r²SCAN run on ordered Mg0.5Zn0.5Au (I-4m2, no. 119) finished: per-atom electron population of the occupied Au(5d) states = 9.8, Au 5d-band center vs. E_F (occupied states) = -5.11 eV, per-atom electron population of the occupied Zn(3d) states = 10, Zn 3d-band center vs. E_F (occupied states) = -7.79 eV
r2SCAN+rVV10 run on RbAgCdTe2 (I-4m2, no. 119) finished: per-atom electron population of the occupied Te(5s) states = 1.9, DOS-weighted average of E − E_VBM over occupied Te 5s states = -10.79 eV, per-atom electron population of the occupied Te(5p) states = 5.0, DOS-weighted average of E − E_VBM over occupied Te 5p states = -2.12 eV
r²SCAN run on lithium silicofluoride (P321, no. 150) finished: per-atom electron population of the occupied Si(3p) states = 0.6, DOS-weighted average of E − E_VBM over occupied Si 3p states = -4.06 eV, per-atom electron population of the occupied F(2p) states = 5.7, DOS-weighted average of E − E_VBM over occupied F 2p states = -1.88 eV
r2SCAN+rVV10 run on C14H12N2O4S (P21, no. 4) finished: per-atom electron population of the occupied N(2p) states = 2.6, DOS-weighted average of E − E_VBM over occupied N 2p states = -5.15 eV, per-atom electron population of the occupied S(3p) states = 1.4, DOS-weighted average of E − E_VBM over occupied S 3p states = -6.72 eV